NbWO4 [I41md], (110) surface, 9.8 Å film
functional: r²SCAN+rVV10
surface energy: 1.61 J m⁻²

Nb3Ge2 [#127], (100) surface plane, 13.6 Å slab
functional: DFT-r2SCAN
surface energy: 2.21 J m⁻²

Pt2Ni3 [#139], (101) surface plane, 10.6 Å slab
functional: DFT-PBEsol
surface energy: 2.38 J m⁻²

Mn4ZnGaC2 [#187], (11-20) surface plane, 5.7 Å slab
functional: BEEF-vdW
remark: doubtful: it includes the strain energy of another functional's geometry
surface energy: 1.98 J m⁻²

In3AlN2As2 [#8], (010) surface plane, 7.3 Å slab
functional: DFT-PBEsol
surface energy: 0.42 J m⁻²

Sr2MgZn [#123], (110) surface plane, 13.7 Å slab
functional: PET-OMat-S (machine-learned potential)
surface energy: 0.43 J m⁻²

Co3Ga2 [#123], (110) surface plane, 4.0 Å slab
functional: HSE03
remark: doubtful: it includes the strain energy of another functional's geometry
surface energy: 1.03 J m⁻²

Ca6PdBi2 [P-62m], (10-10) surface, 7.2 Å film
functional: DFT-r2SCAN
surface energy: 0.57 J m⁻²

CaBiS2Br [#12], (010) surface plane, 4.0 Å slab
functional: r²SCAN+D3(BJ)+SOC
remark: doubtful: it includes the strain energy of another functional's geometry
surface energy: 0.42 J m⁻²

Co2Pt5Ni3 [#12], (100) surface plane, 12.2 Å slab
functional: DFT-r2SCAN
surface energy: 2.30 J m⁻²

AgIn4 [I4/m], (110) surface, 14.6 Å film
functional: optB88-vdW
remark: doubtful: it includes the strain energy of another functional's geometry
surface energy: 0.48 J m⁻²

WTi3Mo2C6 [#12], (100) surface plane, 9.2 Å slab
functional: DFT-r2SCAN
surface energy: 3.12 J m⁻²

Hf2S3 [#12], (010) surface plane, 21.2 Å slab
functional: SG4
remark: doubtful: it includes the strain energy of another functional's geometry
surface energy: 0.74 J m⁻²

Sr2CuO2Br [#166], (11-20) surface plane, 8.0 Å slab
functional: DFT-HSE06
surface energy: 0.61 J m⁻²

PtPd3 [#187], (11-20) surface plane, 8.2 Å slab
functional: optB88-vdW
remark: doubtful: it includes the strain energy of another functional's geometry
surface energy: 2.01 J m⁻²

CdSnS2 [#186], (11-20) surface plane, 6.0 Å slab
functional: DFT-HSE06
surface energy: 0.20 J m⁻²

BaMgY2O5 [#71], (100) surface plane, 3.8 Å slab
functional: DFT-PBEsol
surface energy: 1.07 J m⁻²

AgCu6 [#148], (11-20) surface plane, 6.8 Å slab
functional: DFT-HSE06
remark: doubtful: it includes the strain energy of another functional's geometry
surface energy: 1.38 J m⁻²

Heusler TiCu2Al, (110) surface plane, 6.3 Å slab
functional: DFT-PBEsol
surface energy: 2.01 J m⁻²

VHf2NbC4 [#12], (010) surface plane, 7.9 Å slab
functional: DFT-HSE06
remark: doubtful: it includes the strain energy of another functional's geometry
surface energy: 3.30 J m⁻²

Zr2TiVN4 [#160], (11-20) surface plane, 4.6 Å slab
functional: DFT-r2SCAN
surface energy: 2.68 J m⁻²

TaO2 [P21/c], (010) surface, 4.8 Å film
functional: DFT-PBEsol
surface energy: 1.32 J m⁻²

InGaAl2N4 [#12], (010) surface plane, 6.0 Å slab
functional: DFT (LDA)
remark: doubtful: it includes the strain energy of another functional's geometry
surface energy: 2.18 J m⁻²

SrCuMnSe3 [#11], (010) surface plane, 7.8 Å slab
functional: DFT-PBEsol
surface energy: 0.49 J m⁻²